Relaxed structures from a DFT study of S on N's site at the perfect basal screw dislocation in GaN (P63mc)

They can include metastable forms and reference structures, such as a clean host or a free molecule. Learned potentials proposed many of the starting structures, and made any amorphous part.

The defect in the dipole's cell (Ga288N287S), relaxed in r2SCAN:
576
Lattice="16.6421 -15.5336 1.5917 16.5744 15.5336 -1.592 0 0 12.7345" pbc="T T T"
N 23.262 7.473 -0.667
Ga 10.366 8.076 -0.629
Ga 23.247 5.54 -0.549
N 12.207 7.447 -0.475
Ga 21.421 8.108 -0.506
N 21.433 10.055 -0.49
Ga 12.212 10.661 -0.492
N 21.417 4.885 -0.389
Ga 12.219 5.497 -0.416
N 17.738 7.459 -0.402
Ga 15.897 8.09 -0.397
N 15.903 10.04 -0.403
Ga 17.741 10.681 -0.396
N 15.902 4.864 -0.31
Ga 17.735 5.511 -0.317
N 17.739 12.631 -0.324
Ga 15.902 13.263 -0.302
N 12.203 2.263 -0.182
Ga 21.341 2.938 -0.197
N 17.715 2.275 -0.125
Ga 15.884 2.915 -0.14
N 15.924 -0.317 0.14
Ga 17.751 0.328 0.117
N 21.438 -0.319 0.211
Ga 12.238 0.319 0.183
N 3.864 2.275 0.205
Ga 29.792 2.915 0.213
N 17.765 -2.903 0.325
Ga 15.927 -2.266 0.301
Ga 23.244 0.337 0.298
N 12.245 -2.916 0.392
Ga 21.455 -2.274 0.42
N 10.429 -0.322 0.379
N 25.99 2.248 0.41
Ga 10.412 -2.264 0.535
N 23.294 -2.894 0.623
Ga 7.611 2.902 0.559
N 7.613 4.852 0.609
N 10.403 -5.498 0.656
Ga 23.305 -4.853 0.652
Ga 26.038 5.527 0.667
N 27.014 -5.505 0.934
Ga 6.7 -4.841 0.943
N 9.43 7.44 0.948
Ga 24.197 8.11 0.903
N 6.691 -2.889 0.967
Ga 27.024 -2.279 1.046
N 24.215 4.869 1.008
Ga 9.443 5.486 0.964
Ga 24.206 2.92 1.101
N 20.498 7.469 1.102
Ga 13.135 8.083 1.123
N 13.141 10.032 1.105
Ga 20.504 10.686 1.119
N 28.856 -2.924 1.194
Ga 4.856 -2.267 1.176
N 27.039 -0.33 1.181
N 9.393 2.249 1.244
N 13.146 4.858 1.199
Ga 20.488 5.524 1.206
N 14.976 7.452 1.194
Ga 18.657 8.099 1.183
N 18.665 10.048 1.188
Ga 14.978 10.672 1.189
Ga 6.647 0.352 1.316
N 18.658 4.873 1.283
Ga 14.979 5.502 1.268
N 14.979 12.622 1.273
Ga 18.663 13.269 1.276
N 4.839 -0.318 1.389
N 32.542 -0.321 1.448
Ga 28.852 0.314 1.396
N 20.446 2.274 1.42
Ga 13.132 2.912 1.401
Ga 1.155 0.327 1.476
N 14.964 2.271 1.467
Ga 18.624 2.924 1.451
N 15.027 -13.269 1.726
Ga 18.686 -12.612 1.748
N 18.678 -0.317 1.735
Ga 14.996 0.323 1.714
N 13.173 -0.321 1.79
Ga 20.499 0.335 1.756
N 28.817 2.265 1.772
Ga 4.799 2.926 1.837
N 18.699 -10.661 1.909
Ga 15.027 -10.024 1.922
N 15.007 -2.907 1.908
Ga 18.687 -2.268 1.91
N 13.189 -10.67 1.989
Ga 20.537 -10.022 1.996
N 15.01 -8.077 1.993
Ga 18.695 -7.438 2.007
N 18.696 -5.488 1.999
Ga 15.009 -4.854 1.994
N 20.526 -2.903 2.011
Ga 13.168 -2.269 1.957
N 24.289 -0.311 2.016
Ga 9.444 0.321 1.962
N 6.592 2.243 2.023
Ga 26.992 2.917 1.989
N 20.533 -8.073 2.093
Ga 13.173 -7.435 2.066
N 13.171 -5.492 2.078
Ga 20.536 -4.857 2.071
N 9.459 -8.069 2.247
N 9.464 -2.902 2.168
Ga 24.245 -2.263 2.224
N 26.999 4.861 2.196
Ga 6.664 5.486 2.19
Ga 24.235 -7.453 2.297
N 24.241 -5.496 2.263
Ga 9.473 -4.849 2.262
N 7.633 -5.478 2.517
Ga 26.079 -4.865 2.51
Ga 7.641 -2.252 2.549
N 23.265 7.453 2.512
N 26.07 -2.91 2.594
N 10.388 4.85 2.596
Ga 23.263 5.503 2.613
Ga 10.366 8.075 2.551
N 12.207 7.447 2.707
Ga 21.428 8.101 2.679
N 21.435 10.051 2.694
Ga 12.213 10.661 2.689
N 3.925 -2.898 2.768
Ga 29.784 -2.278 2.811
N 7.687 -0.31 2.758
Ga 26.053 0.314 2.779
N 23.192 2.247 2.785
Ga 10.376 2.907 2.834
N 21.426 4.879 2.791
Ga 12.218 5.497 2.767
N 17.737 7.459 2.782
Ga 15.897 8.09 2.786
N 15.903 10.04 2.779
Ga 17.741 10.681 2.788
N 15.902 4.864 2.874
Ga 17.735 5.511 2.869
N 17.74 12.63 2.86
Ga 15.903 13.263 2.879
N 2.082 -0.316 3.043
N 29.791 -0.326 2.969
Ga 3.907 0.34 3.029
N 12.202 2.263 3.002
Ga 15.883 2.915 3.045
Ga 21.392 2.929 2.961
Ga 31.617 0.319 3.055
N 17.714 2.274 3.061
N 17.77 -13.261 3.32
Ga 15.947 -12.617 3.331
N 15.923 -0.318 3.324
Ga 17.749 0.327 3.302
N 21.444 -0.321 3.391
Ga 12.238 0.319 3.367
N 3.868 2.275 3.389
Ga 29.763 2.915 3.368
N 15.945 -10.668 3.498
Ga 17.781 -10.023 3.508
N 17.765 -2.903 3.509
Ga 15.926 -2.267 3.485
Ga 23.25 0.347 3.463
N 25.99 2.241 3.531
N 21.464 -10.657 3.589
Ga 12.259 -10.024 3.606
N 17.772 -8.074 3.592
Ga 15.934 -7.438 3.585
N 15.933 -5.49 3.588
Ga 17.771 -4.853 3.582
N 12.245 -2.913 3.576
Ga 21.458 -2.275 3.601
N 10.428 -0.321 3.563
N 12.241 -8.077 3.662
Ga 21.465 -7.445 3.699
N 21.467 -5.492 3.678
Ga 12.245 -4.857 3.676
Ga 10.412 -2.263 3.719
Ga 7.61 2.902 3.743
Ga 10.402 -7.435 3.822
N 10.405 -5.489 3.843
Ga 23.306 -4.855 3.832
N 23.296 -2.898 3.804
N 7.613 4.853 3.793
Ga 26.049 5.506 3.826
N 23.301 -8.093 3.867
N 27.015 -5.506 4.112
Ga 6.699 -4.837 4.131
Ga 9.443 5.487 4.147
N 9.431 7.441 4.131
Ga 24.2 8.097 4.081
N 6.691 -2.887 4.152
Ga 27.024 -2.279 4.218
Ga 24.213 2.906 4.249
N 24.222 4.856 4.187
N 20.499 7.463 4.284
Ga 13.136 8.08 4.305
N 13.142 10.029 4.285
Ga 20.504 10.684 4.302
N 28.857 -2.923 4.376
Ga 4.855 -2.266 4.361
N 27.045 -0.331 4.354
N 9.392 2.249 4.428
N 13.145 4.859 4.383
Ga 20.496 5.516 4.384
N 14.976 7.452 4.378
Ga 18.659 8.097 4.366
N 18.665 10.047 4.372
Ga 14.98 10.671 4.372
Ga 6.646 0.353 4.5
N 18.662 4.872 4.465
Ga 14.979 5.502 4.451
N 14.983 12.621 4.455
Ga 18.661 13.269 4.461
N 4.838 -0.317 4.575
N 32.545 -0.321 4.628
Ga 28.858 0.311 4.572
N 14.962 2.27 4.649
N 20.465 2.273 4.586
Ga 13.13 2.912 4.584
Ga 18.639 2.921 4.627
Ga 1.157 0.327 4.658
N 15.015 -13.265 4.901
Ga 18.692 -12.611 4.932
N 18.682 -0.317 4.918
Ga 14.995 0.322 4.898
Ga 20.504 0.336 4.934
N 28.826 2.259 4.943
N 13.173 -0.321 4.974
Ga 4.798 2.926 5.022
N 18.702 -10.661 5.093
Ga 15.024 -10.026 5.102
N 15.007 -2.907 5.092
Ga 13.169 -2.268 5.141
Ga 18.688 -2.268 5.092
Ga 9.444 0.322 5.146
Ga 27.001 2.914 5.074
N 13.188 -10.673 5.168
Ga 20.538 -10.022 5.18
N 15.01 -8.078 5.176
Ga 13.172 -7.44 5.246
Ga 18.696 -7.439 5.191
N 18.695 -5.489 5.182
Ga 15.009 -4.855 5.178
N 20.526 -2.906 5.192
N 24.294 -0.319 5.195
N 6.591 2.244 5.208
N 20.534 -8.074 5.276
N 13.172 -5.495 5.261
Ga 20.535 -4.859 5.253
N 9.463 -8.081 5.425
N 24.24 -5.504 5.444
Ga 9.471 -4.847 5.447
N 9.463 -2.901 5.352
Ga 24.245 -2.269 5.403
N 27.005 4.854 5.367
Ga 6.664 5.486 5.375
Ga 24.234 -7.459 5.479
N 7.634 -5.486 5.699
Ga 26.077 -4.876 5.686
Ga 7.64 -2.25 5.733
N 23.267 7.447 5.693
Ga 10.365 8.077 5.736
N 26.068 -2.925 5.763
N 10.387 4.851 5.78
Ga 23.266 5.495 5.786
N 7.687 -0.308 5.943
Ga 26.058 0.311 5.934
N 12.207 7.448 5.89
Ga 21.429 8.097 5.86
N 21.436 10.048 5.877
Ga 12.219 10.651 5.873
N 3.923 -2.899 5.952
Ga 29.79 -2.282 5.99
N 23.197 2.24 5.971
Ga 10.376 2.907 6.018
N 21.428 4.876 5.974
Ga 12.218 5.497 5.951
Ga 17.735 5.509 6.049
N 17.737 7.458 5.964
Ga 15.897 8.09 5.969
N 15.902 10.04 5.963
Ga 17.74 10.681 5.971
N 17.737 12.631 6.044
N 29.798 -0.33 6.147
Ga 21.394 2.925 6.138
N 15.902 4.864 6.056
Ga 15.9 13.263 6.065
N 2.079 -0.315 6.228
Ga 3.904 0.341 6.214
Ga 31.625 0.316 6.235
N 12.202 2.264 6.186
N 17.713 2.272 6.235
Ga 15.883 2.915 6.224
N 17.771 -13.26 6.499
Ga 15.948 -12.617 6.502
N 15.924 -0.318 6.507
Ga 17.751 0.326 6.483
Ga 29.795 2.915 6.522
N 21.445 -0.326 6.573
Ga 12.238 0.319 6.551
Ga 23.248 0.34 6.632
N 26.006 2.246 6.65
N 3.863 2.276 6.574
N 15.945 -10.668 6.678
Ga 17.781 -10.023 6.69
N 17.766 -2.904 6.692
Ga 15.927 -2.267 6.668
N 10.428 -0.322 6.747
N 21.464 -10.657 6.774
Ga 12.262 -10.025 6.783
N 12.242 -8.078 6.845
N 17.773 -8.075 6.776
Ga 15.935 -7.439 6.767
N 15.933 -5.491 6.771
Ga 17.772 -4.854 6.765
N 12.245 -2.914 6.759
Ga 21.455 -2.28 6.782
Ga 21.463 -7.448 6.883
N 21.464 -5.496 6.861
Ga 12.245 -4.858 6.858
Ga 10.412 -2.264 6.903
Ga 7.61 2.902 6.927
Ga 10.403 -7.437 6.999
N 10.405 -5.491 7.025
Ga 23.303 -4.868 7.011
N 23.29 -2.914 6.977
N 7.613 4.853 6.977
Ga 26.046 5.52 6.99
N 23.301 -8.092 7.053
N 27.014 -5.501 7.298
Ga 6.699 -4.84 7.312
N 6.691 -2.889 7.335
Ga 9.443 5.487 7.331
N 9.43 7.442 7.315
Ga 24.197 8.099 7.259
Ga 27.036 -2.329 7.374
Ga 24.217 2.913 7.424
N 24.225 4.859 7.372
Ga 4.855 -2.267 7.544
N 27.068 -0.377 7.488
N 20.498 7.463 7.466
Ga 13.137 8.078 7.49
Ga 18.658 8.097 7.549
N 13.143 10.026 7.472
Ga 20.504 10.684 7.484
N 28.869 -2.935 7.557
N 9.392 2.249 7.612
N 13.146 4.86 7.567
N 18.658 4.871 7.646
Ga 14.98 5.501 7.635
Ga 20.491 5.517 7.562
N 14.977 7.451 7.561
N 18.665 10.046 7.555
Ga 14.979 10.671 7.556
N 14.978 12.622 7.64
Ga 18.661 13.268 7.644
Ga 28.871 0.297 7.747
Ga 6.646 0.352 7.684
N 4.838 -0.317 7.758
N 32.538 -0.319 7.817
Ga 1.152 0.328 7.845
N 14.964 2.271 7.832
N 20.445 2.265 7.753
Ga 13.131 2.912 7.768
Ga 18.626 2.921 7.803
N 15.032 -13.269 8.077
Ga 18.685 -12.612 8.117
N 18.681 -0.319 8.101
Ga 14.996 0.322 8.081
Ga 20.504 0.329 8.116
N 28.873 2.249 8.104
Ga 27.124 2.979 8.052
N 13.174 -0.321 8.157
Ga 4.797 2.926 8.206
N 13.192 -10.674 8.347
N 18.699 -10.662 8.278
Ga 15.028 -10.025 8.283
N 15.007 -2.907 8.276
Ga 13.169 -2.269 8.324
Ga 18.688 -2.269 8.276
Ga 9.444 0.322 8.329
Ga 20.536 -10.023 8.365
N 15.011 -8.078 8.359
Ga 13.174 -7.437 8.426
Ga 18.695 -7.439 8.375
N 13.172 -5.493 8.444
N 18.696 -5.489 8.366
Ga 15.01 -4.854 8.362
Ga 20.536 -4.859 8.438
N 20.528 -2.905 8.377
N 24.268 -0.36 8.382
N 6.591 2.243 8.391
N 20.533 -8.075 8.461
N 9.463 -2.903 8.536
N 27.019 4.865 8.521
N 9.462 -8.075 8.604
N 24.24 -5.495 8.632
Ga 9.472 -4.851 8.631
Ga 24.217 -2.311 8.584
Ga 6.664 5.487 8.558
Ga 24.235 -7.454 8.665
N 7.633 -5.486 8.881
Ga 26.08 -4.869 8.877
Ga 7.64 -2.252 8.916
N 23.264 7.453 8.873
Ga 10.365 8.077 8.921
N 26.074 -2.902 8.954
N 10.388 4.851 8.963
Ga 23.253 5.508 8.962
Ga 21.425 8.101 9.043
N 3.923 -2.9 9.135
N 7.686 -0.31 9.126
Ga 26.068 0.007 9.069
Ga 12.218 5.497 9.135
N 12.207 7.449 9.076
N 17.738 7.458 9.148
N 15.902 10.04 9.147
N 21.435 10.049 9.061
Ga 12.219 10.649 9.06
Ga 29.784 -2.283 9.18
N 23.148 2.242 9.169
Ga 10.376 2.907 9.201
N 15.902 4.864 9.24
N 21.417 4.875 9.154
Ga 17.735 5.509 9.233
Ga 15.897 8.09 9.153
Ga 17.74 10.681 9.155
N 17.737 12.631 9.227
Ga 15.9 13.263 9.248
N 29.78 -0.327 9.341
Ga 21.344 2.923 9.306
N 2.079 -0.316 9.411
Ga 3.904 0.34 9.397
Ga 31.611 0.32 9.425
N 12.203 2.263 9.369
N 17.717 2.273 9.422
Ga 15.885 2.914 9.41
N 17.761 -13.26 9.687
Ga 15.934 -12.619 9.696
N 15.925 -0.317 9.69
Ga 12.238 0.319 9.734
Ga 17.752 0.326 9.667
Ga 29.747 2.919 9.749
N 21.444 -0.323 9.759
Ga 23.254 0.342 9.832
N 3.863 2.275 9.757
N 15.94 -10.669 9.865
Ga 17.778 -10.025 9.875
Ga 17.771 -4.853 9.95
N 12.245 -2.916 9.942
N 17.766 -2.903 9.876
Ga 15.927 -2.266 9.852
N 10.428 -0.322 9.93
S 25.965 2.233 9.896
N 21.463 -10.657 9.958
Ga 12.277 -10.009 9.964
N 12.246 -8.07 10.028
N 17.771 -8.076 9.96
Ga 15.934 -7.439 9.952
N 15.933 -5.491 9.955
N 21.465 -5.493 10.046
Ga 12.243 -4.86 10.041
Ga 21.453 -2.275 9.972
Ga 21.463 -7.447 10.067
Ga 10.412 -2.264 10.086
Ga 7.61 2.903 10.11
N 23.301 -8.092 10.236
Ga 10.4 -7.446 10.186
N 10.404 -5.498 10.21
Ga 23.303 -4.863 10.207
N 23.292 -2.905 10.181
N 7.613 4.853 10.16
Ga 26.047 5.472 10.187
Ga 24.201 8.091 10.444
N 27.013 -5.5 10.485
Ga 6.7 -4.843 10.496
N 6.691 -2.89 10.519
Ga 9.443 5.487 10.515
N 9.43 7.441 10.499
Ga 27.039 -2.327 10.616
N 24.183 4.893 10.572
N 28.87 -2.938 10.747
Ga 4.855 -2.267 10.727
N 27.041 -0.379 10.737
Ga 23.906 3.001 10.741
Ga 20.491 5.519 10.749
N 14.977 7.451 10.745
N 20.499 7.465 10.651
Ga 13.136 8.08 10.676
Ga 18.658 8.098 10.732
N 13.142 10.028 10.659
N 18.664 10.047 10.738
Ga 14.979 10.671 10.741
Ga 20.503 10.686 10.667
N 9.392 2.249 10.795
N 13.146 4.859 10.75
N 18.658 4.872 10.832
Ga 14.98 5.501 10.819
N 14.98 12.622 10.825
Ga 18.661 13.269 10.827
N 4.839 -0.318 10.94
Ga 6.646 0.352 10.867
N 32.538 -0.319 10.998
Ga 1.152 0.328 11.027
Ga 28.845 0.305 10.951
N 14.965 2.271 11.016
N 20.453 2.277 10.961
Ga 13.132 2.912 10.951
Ga 18.627 2.922 10.995
N 15 -13.263 11.273
Ga 18.685 -12.612 11.3
N 13.174 -0.322 11.341
N 18.681 -0.316 11.285
Ga 14.996 0.322 11.265
Ga 20.504 0.336 11.302
N 28.836 2.263 11.352
Ga 4.797 2.926 11.388
N 13.18 -10.669 11.538
N 18.699 -10.662 11.461
Ga 15.023 -10.028 11.47
Ga 20.536 -10.022 11.548
N 15.01 -8.079 11.544
Ga 15.01 -4.853 11.545
N 15.007 -2.906 11.459
Ga 13.168 -2.269 11.508
Ga 18.687 -2.267 11.461
Ga 9.444 0.322 11.513
N 20.533 -8.073 11.645
Ga 13.175 -7.433 11.612
Ga 18.695 -7.439 11.559
N 13.172 -5.49 11.628
N 18.695 -5.489 11.55
Ga 20.535 -4.857 11.622
N 20.525 -2.904 11.563
N 24.284 -0.303 11.576
N 6.591 2.243 11.574
N 9.463 -2.903 11.719
Ga 27.095 2.999 11.747
Ga 6.663 5.486 11.742
N 9.463 -8.107 11.789
N 24.239 -5.501 11.818
Ga 9.472 -4.85 11.813
Ga 24.243 -2.262 11.778
N 27.005 4.904 11.768
Ga 24.234 -7.457 11.85
N 7.635 -5.491 12.065
Ga 26.076 -4.875 12.068
Ga 7.641 -2.251 12.099
N 10.388 4.85 12.147
N 26.064 -2.922 12.156
N 3.923 -2.898 12.318
N 7.687 -0.31 12.309
Ga 26.047 0.302 12.341
Ga 29.787 -2.28 12.367
N 23.144 2.26 12.395
Ga 10.377 2.907 12.385
N 29.786 -0.327 12.524
N 2.079 -0.315 12.594
Ga 3.905 0.34 12.58
Ga 31.616 0.316 12.608
N 17.762 -13.26 12.869
Ga 15.936 -12.618 12.876
N 15.94 -10.669 13.048
N 21.463 -10.657 13.141
Ga 17.778 -10.024 13.059
N 17.771 -8.075 13.143
Ga 15.934 -7.439 13.135
N 15.932 -5.49 13.138
Ga 17.771 -4.853 13.133
Ga 12.277 -10.003 13.158
N 12.245 -8.067 13.212
N 21.467 -5.49 13.23
Ga 12.243 -4.86 13.226
Ga 21.465 -7.444 13.251
N 23.3 -8.093 13.421
Ga 10.397 -7.446 13.366
